Al(Me-amd)(N(CH3)2)2 on the mixed Al/Ni termination of NiAl(110), Me-amd: N,N'-dimethylacetamidinate by rev-vdW-DF2 (remark: this method missed its lab check on binding energies) => harmonic free energy of adsorption at 10 Pa (300 °C) 0.02 eV
AlClI2 adsorbed on Al/Cu-terminated θ-CuAl2(101) by optB88-vdW//rev-vdW-DF2 (remark: the same calculation in rev-vdW-DF2 missed its lab check on binding energies; some starts fell apart, so it may be short-lived) => harmonic free energy of adsorption at 10 Pa (200 °C) -0.58 eV, harmonic free energy of adsorption at 10 Pa (300 °C) -0.31 eV, harmonic free energy of adsorption at 10 Pa (400 °C) -0.06 eV
Ir(MeCp)(chd) adsorbed on Ir(100), chd: 1,3-cyclohexadiene by RPBE//rev-vdW-DF2 (remark: the same calculation in rev-vdW-DF2 missed its lab check on binding energies; an adsorbate's ring lies on the surface, and has nearly left its metal) => harmonic free energy of adsorption at 10 Pa (200 °C) -0.39 eV, harmonic free energy of adsorption at 10 Pa (300 °C) -0.07 eV, harmonic free energy of adsorption at 10 Pa (400 °C) 0.25 eV
SiI3CH2CHCH2 adsorbed on the Co/Si termination of CoSi2(110) by optB88-vdW//rev-vdW-DF2 (remark: the same calculation in rev-vdW-DF2 missed its lab check on binding energies) => harmonic free energy of adsorption at 10 Pa (200 °C) -0.19 eV, harmonic free energy of adsorption at 10 Pa (300 °C) 0.15 eV, harmonic free energy of adsorption at 10 Pa (400 °C) 0.48 eV